When a (001)-oriented surface of Ca$_{4}$IrPt (space group C2/c, no. 15) (10.5 Å film) is calculated with LDA, the workfunction is 1.9 eV. We ran HISS on a neutral Co-site vacancy ($\mathrm{V_{Co}}$) in Sc$_{6}$RuCo (space group I4/mmm, no. 139) (32-atom cell) (remark: doubtful) and found that its total spin magnetic moment of the cell is 8.953 μ_B. We ran r2SCAN on a (001) surface slab of BaMgS$_{2}$ (about 9 Å thick (on the ordered crystal's own axes), with Ca for the outermost Ba) and found that its calculated band-gap energy is 2.7 eV. When a neutral Ru antisite on the Al site ($\mathrm{Ru_{Al}}$) (4-fold site) in RuPtAl$_{4}$ (space group R$\bar{3}$m, no. 166) (24-atom cell) is calculated with r2SCAN, the average outward movement of the atoms coordinating the defect site is -0.019 angstrom and the largest displacement of a host atom is 0.115 angstrom. We ran HSE06 on the (101) surface of MoCo3Al2 (space group P4/mmm) (13.1 Å film) and found that its calculated band-gap energy is 0.0 eV. We ran HSE06 on the (100) surface of La6AgGa (space group I4/mmm) (13.3 Å film) (remark: doubtful: it includes the strain energy of another functional's geometry) and found that its surface energy is 0.7 J/m^2. We ran LDA on a neutral Bi-site vacancy ($\mathrm{V_{Bi}}$) in RbInBiH (space group R3m, no. 160) (32-atom cell) (remark: doubtful: the moment doesn't fit the electron count, so bands are partly filled on this k-mesh) and found that its calculated E$_{gap}$ (HOMO-LUMO) is 0.000 eV. We ran LDA on vanadium on the Cd site in chalcopyrite CdGeP$_{2}$ (25% V) and found that its total spin magnetic moment of the cell is 3 μ_B and its maximum site-projected spin moment is 2.715 μ_B. When a (100)-oriented surface of ordered In$_{0.75}$Ga$_{0.25}$P (space group I$\bar{4}$2m, no. 121) (8.7 Å film) is calculated with r2SCAN+D3(BJ)-ATM, the VBM depth below vacuum is 5.5 eV. When Cr substituting for Fe in FeRh2S4 (space group I41/amd) (1 in 4) is calculated with r2SCAN (remark: doubtful: the cell isn't fully relaxed), the DOS within ~0.4 eV of E$_{F}$ is 0.349 states/eV per atom, the spin polarization around the Fermi energy is -29.39 %, the total spin magnetic moment of the cell is 16 μ_B and the maximum site-projected spin moment is 3.352 μ_B. When TaSn$_{2}$ (space group I4/mcm, no. 140) is calculated with rVV10, the DOS within ~0.2 eV of E$_{F}$ is 0.592 states/eV per atom. When a neutral Y-site vacancy ($\mathrm{V_{Y}}$) in ordered YGa$_{1.5}$Al$_{1.5}$ (space group Pmmm, no. 47) (32-atom cell, from the pure elements) is calculated with PET-OMAD-S (machine-learned potential), the formation enthalpy is 2.8 eV. We ran PBEsol on the neutral Mn self-interstitial ($\mathrm{Mn_{i}}$) in MnCr$_{2}$S$_{4}$ (space group P$\bar{1}$, no. 2) (28-atom cell) and found that its total spin magnetic moment of the cell is 3.019 μ_B and its maximum site-projected spin moment is 3.644 μ_B. We ran r2SCAN+D3(BJ) on a nanosheet of BiSbSeTe$_{2}$ (space group R$\bar{3}$m, no. 166) (1 layer) (remark: doubtful) and found that its VBM depth below vacuum is 5.3 eV. When K$_{2}$Li$_{2}$RhO$_{4}$ (space group C2/m, no. 12) is calculated with r2SCAN+D3(BJ), the maximum site-projected spin moment is 0.564 μ_B. When a neutral Rb-site vacancy ($\mathrm{V_{Rb}}$) (next to 4 As, 2 Cs, 4 Cu and 5 Rb) in CsRb$_{3}$Cu$_{2}$As$_{2}$ (space group Pm, no. 6) (32-atom cell, from the pure elements) is calculated with PET-OMat-S (machine-learned potential), the formation enthalpy is 0.5 eV. When Zr$_{4}$Ta$_{2}$Si$_{4}$C (space group C2/m, no. 12) is calculated with r2SCAN, the bulk modulus is 102 GPa. We ran r2SCAN on the (0001) surface of Mg4Pt2Ag (space group R-3m) (14.2 Å film) and found that its DOS within ~0.2 eV of E$_{F}$ is 0.350 states/eV per atom. We ran r2SCAN on Tl substituting for Al in MgV4AlC2 (space group P-6m2) (1 in 4) and found that its a is 2.940 angstrom, its unit cell dimension c is 13.63 angstrom, its average bond length at the dopant site (12 nearest neighbors) is 2.875 angstrom and its volumetric strain based on volume per atom is 1.950 %. We ran PBEsol on P on the N site ($\mathrm{P_{N}}$) in Co$_{8}$N (space group Fm$\bar{3}$m, no. 225) (1 in 4) and found that its DOS within ~0.4 eV of E$_{F}$ is 1.089 states/eV per atom, its spin polarization around the Fermi energy is -51.43 %, its total spin magnetic moment of the cell is 43.05 μ_B and its maximum site-projected spin moment is 1.903 μ_B. We ran r2SCAN on W on the Cr site ($\mathrm{W_{Cr}}$) (site 3 of 3) in Ba$_{5}$Cr$_{5}$O$_{14}$ (space group P$\bar{3}$m1, no. 164) (1 in 5) (remark: not the ground state; doubtful) and found that its ΔE$_{sub}$ is 0.5 eV. When a (0001) surface slab of CoCu$_{4}$ (about 10 Å thick ({111} on the underlying cubic axes), with Ru for the outermost Cu) is calculated with r2SCAN (remark: doubtful), the workfunction is 5.6 eV. When a neutral Zr vacancy in ZrPd4Zn5 (space group P4/mmm) (40-atom cell, from the pure elements) is calculated with r2SCAN (remark: doubtful), the formation enthalpy is 2.2 eV. When Ta$_{3}$TiV$_{6}$Cu$_{2}$ (space group R3m, no. 160) is calculated with PET-OMAD-S (machine-learned potential), the polycrystalline shear wave velocity is 2.538 km s⁻¹ and the Debye temperature from elastic constants is 350.7 K.